Simulation summary

Formula	Space group	System	Functional	Surface energy σ [J/m²]
Zr5N2	C2/c	(001) surface	r2SCAN+rVV10	2.44
LiRh2Si2	P4/mbm	(111) surface	GGA-PBEsol	1.64